fluorine-passivated Si(100)-2×1 surface with a single F on every dimer atom, Sn atom (in C6H18N3Sn; bonded to 3 N, and to F of the surface) of reacted Sn(NMe2)4 (split into C6H18FN3Sn (with F from the slab, with no bond to the surface) and C2H6N (on Si)), coverage 0.85 per nm²; HSE06 ΔSCF on r2SCAN+rVV10 geometries (remark: its lab check passed, but had no case like this; its calibration, in a metal, may not carry over; other products may be lower); BE(Sn 3d5/2) relative to E_vac of the surface prior to adsorption (single-line experimental calibration): 492.70 eV
bare rutile SnO2(110), surface Sn atom (bonded to 5 O, and to O of the adsorbate; 1.5 Å below the adsorbate-free surface's top heavy atom; one of 2 alike) beside reacted hexafluoroacetylacetone (enol) (split into C5HF6O2 (on Sn) and H (on O)), coverage 0.78 per nm²; r2SCAN ΔSCF on r2SCAN+rVV10 geometries (remark: its lab check passed, but had no case like this; its calibration, in a metal, may not carry over; other products may be lower); BE(Sn 3d5/2) relative to E_vac of the surface prior to adsorption (single-line experimental calibration): 493.28 eV